Simulation summary

| formula | symmetry | method | result |
|---|---|---|---|
| Sc2Rh6B | Fm-3m | WC | density of states within about 0.2 eV of the Fermi level 0.634 states/eV per atom |
| rhombohedral TiNi4 | R-3m | DFT-r2SCAN | density of states within about 0.2 eV of the Fermi level 1.211 states/eV per atom; spin polarisation near the Fermi level -50.43 %; shear modulus (Hill average) 61.42 GPa; Young's modulus (Hill average) 165.3 GPa; elastic constant C11 277.1 GPa; elastic constant C12 115.1 GPa |